Relaxed structures from a DFT study of Pd on Bi's site in BiSbTe3 (P2/m)

They can include metastable forms and reference structures, such as a clean host or a free molecule. Learned potentials proposed many of the starting structures, and made any amorphous part.

A periodic cell (Bi9PdSb10Te30, charge -2, net moment 1 μB), relaxed in DD-RSH-CAM:
50
Lattice="-7.5259 8.6777 0.0044 5.0161 4.3389 10.3884 2.5098 8.6777 -10.3928" pbc="T T T"
Sb 1.338 10.855 -8.419
Bi -2.494 13.098 -8.357
Te -3.688 15.431 -6.907
Te 0.131 8.682 -6.736
Te 0.103 13.009 -6.697
Te -1.223 6.506 -3.739
Te 2.412 8.687 -3.699
Te -1.25 10.838 -3.741
Te -5.12 13.033 -3.675
Te 2.414 12.983 -3.698
Te -1.251 15.113 -3.704
Sb 1.232 6.506 -1.989
Bi -2.524 8.675 -2.017
Sb -6.32 10.879 -1.986
Sb 1.278 10.852 -1.999
Sb 1.254 15.104 -2.008
Bi -2.49 17.309 -2.037
Bi -2.557 12.912 -1.936
Bi 5.133 13.013 -1.941
Te -0.001 4.334 -0.052
Te 3.759 6.509 -0.007
Te -7.494 8.67 -0.004
Te -0.003 8.665 0.006
Te 3.725 10.84 -0.019
Te 0.008 13.02 -0.02
Te 3.737 15.187 -0.038
Te -0.006 17.33 0.009
Te -3.87 6.647 0.094
Te -3.831 10.712 0.101
Pd -4.943 8.693 1.918
Bi 2.468 4.286 2.02
Sb -1.273 6.591 2.048
Bi 2.507 8.681 2.048
Sb -1.281 10.799 2.037
Sb 6.373 10.885 1.958
Bi 2.514 13.033 2.023
Sb -1.231 15.196 1.996
Te 1.323 1.945 3.499
Te -2.48 8.681 3.603
Te 5.144 8.672 3.674
Te -2.456 12.956 3.689
Te 1.195 15.202 3.749
Te 1.196 6.484 3.764
Te 1.234 10.855 3.754
Te -3.712 10.831 6.638
Te 3.771 6.551 6.669
Te -0.116 8.685 6.681
Te -0.108 13.016 6.701
Bi 2.422 8.726 8.406
Sb -1.259 10.833 8.384

A periodic cell (Bi9PdSb10Te30, charge -3), relaxed in DD-RSH-CAM with forces of up to 0.11 eV/Å left:
50
Lattice="-7.5259 8.6777 0.0044 5.0161 4.3389 10.3884 2.5098 8.6777 -10.3928" pbc="T T T"
Bi -2.475 13.13 -8.353
Sb 1.485 10.803 -8.254
Pd -4.193 17.419 -8.129
Te 0.05 13.088 -6.668
Te 0.084 8.699 -6.643
Te -3.679 15.231 -6.597
Te 3.81 10.866 -6.534
Te -1.2 6.481 -3.742
Te 2.434 8.704 -3.675
Te -1.225 10.843 -3.747
Te 2.378 13.012 -3.674
Te -5.094 13.069 -3.737
Te -1.201 15.164 -3.698
Bi 5.031 13.015 -2.058
Sb 1.247 6.461 -2.007
Bi -2.499 8.67 -2.033
Sb -6.296 10.871 -2.019
Bi -2.554 12.92 -1.978
Sb 1.279 15.174 -1.95
Bi -2.462 17.308 -2.045
Sb 1.285 10.85 -1.94
Te 0.05 4.291 -0.067
Te -3.79 6.509 -0.05
Te 0.013 8.658 -0.019
Te -3.744 10.817 -0.033
Te 3.748 10.858 -0.005
Te 0.022 13.037 -0.043
Te -3.751 15.177 -0.011
Te 3.775 15.177 -0.03
Te 0.025 17.377 -0.01
Bi 2.485 4.266 2.02
Bi 2.53 8.682 2.018
Sb -1.296 10.762 1.99
Bi 2.496 13.026 1.99
Sb -1.237 15.23 2
Sb -1.278 6.58 2.071
Sb 6.505 10.995 2.146
Te -2.454 8.684 3.578
Te -2.427 12.948 3.648
Te 1.225 6.485 3.72
Te 5.088 8.606 3.695
Te 1.248 10.844 3.72
Te 1.216 15.221 3.718
Te 3.807 6.508 6.64
Te -3.706 10.822 6.622
Te -0.024 8.625 6.658
Te -0.052 13.01 6.672
Bi 2.433 8.71 8.427
Sb -1.208 10.816 8.361
Te -2.451 13.004 10.145

A periodic cell (Bi9PdSb10Te30, charge -1, net moment 2 μB), relaxed in DD-RSH-CAM:
50
Lattice="-7.5259 8.6777 0.0044 5.0161 4.3389 10.3884 2.5098 8.6777 -10.3928" pbc="T T T"
Sb 1.337 10.846 -8.406
Bi -2.496 13.075 -8.346
Te -3.658 15.43 -6.908
Te 0.126 8.67 -6.73
Te 0.109 13.012 -6.704
Te -1.219 6.502 -3.733
Te 2.431 8.68 -3.68
Te -1.222 10.85 -3.74
Te -5.108 13.039 -3.671
Te 2.48 12.995 -3.662
Te -1.222 15.123 -3.681
Sb 1.242 6.5 -1.987
Bi -2.508 8.678 -2.023
Sb 1.269 10.827 -1.997
Sb -6.321 10.859 -2.011
Bi -2.54 12.946 -1.966
Bi 5.087 12.999 -1.963
Sb 1.257 15.132 -1.972
Bi -2.485 17.308 -2.013
Te -0.006 4.335 -0.041
Te 0.004 8.675 0.002
Te 3.749 10.844 0.005
Te 0.01 13.011 -0.007
Te -3.758 15.182 0.008
Te 3.758 15.181 -0.006
Te 0.018 17.332 0.007
Te -3.842 6.617 0.071
Te -7.403 8.677 0.077
Te -3.82 10.743 0.089
Pd -5.022 8.69 1.797
Bi 2.467 4.312 2.031
Sb -1.298 6.545 2
Sb -1.303 10.824 1.988
Sb 6.357 10.886 1.978
Bi 2.497 13.026 2.044
Sb -1.232 15.2 2.018
Bi 2.487 8.684 2.073
Te -2.718 8.674 3.416
Te 1.346 1.952 3.514
Te 5.134 8.672 3.684
Te -2.45 12.973 3.674
Te 1.167 6.5 3.759
Te 1.193 10.836 3.758
Te 1.21 15.212 3.764
Te 3.771 6.53 6.671
Te -0.11 8.682 6.717
Te -3.696 10.835 6.666
Te -0.095 13.024 6.702
Bi 2.455 8.715 8.392
Sb -1.263 10.838 8.393
